intermetallic CdY2Ag (space group P4/mmm), (001) in-plane biaxial strain of +2.4%, no out-of-plane cell relaxation by HSE => calculated band gap Eg 0.0 eV
intermetallic ZrPdAg (space group I4mm) by r²SCAN => electronic density of states near the Fermi level (within about 0.4 eV) 0.432 states/eV per atom
gold gallium telluride AuGaTe2 (space group P1), (001) in-plane biaxial strain of +1%, no out-of-plane cell relaxation by M08-SO => calculated direct band gap 2.957 eV
ordered In0.5Ga0.5BiS (space group Cm) by MACE-MPA-0 (machine-learned potential) (remark: doubtful: it includes the strain energy of another functional's geometry) => ΔH_mix relative to InBiS (C2/m) and GaBiS (C2/m) 3.366 meV atom⁻¹
rock-salt lead selenide, sheared by +6.75% between the [110] and [001] axes by rVV10 => strain energy per atom 7.107 meV atom⁻¹, shear stress τ 1.062 GPa
tin indium nitride Sn2InN (space group R3m) by MS-B86bl => calculated band gap Eg 0.0 eV
ordered Mg0.25Cd0.75S0.5Te0.5 (space group Cm) by PET-MAD-S 1.6+D3(BJ) (machine-learned potential) => formation energy from the elements -0.9 eV atom⁻¹
Cs2HgGeSe4 (space group I-42m) by GGA-PBEsol => volume 32 Å^3/atom